Calculated properties

With vdW-DF2, we obtain for 9R-BaRuO3 [R-3m] a μ_spin(Ru) of 0.79 Bohr magnetons.

With BEEF-vdW, we obtain for rutile RuO2 a μ_spin(Ru) of 0.00 Bohr magnetons.

With HSEsol, we obtain for layered perovskite Sr2RuO4 [I4/mmm] a μ_spin(Ru) of 0.98 Bohr magnetons.